IrZrAs (P42/mmc, No. 131) / hybrid DFT (HSE06) / theoretical band gap 0.0 eV
VLiNaF6 (P312, No. 149) / hybrid DFT (HSE06) / theoretical band gap 0.0 eV